Computed values

FeC₄PH₁₂Br₄ in #216 by r²SCAN+rVV10 -> quadrupole coupling size (Br) 146 MHz, highest NQR line (Br) 73.2 MHz
HgI₆Tl₄ in #128 by r²SCAN+rVV10 -> nearest neighbours (Hg–I) 2.71 Å, nearest neighbours (Tl–I) 3.48 Å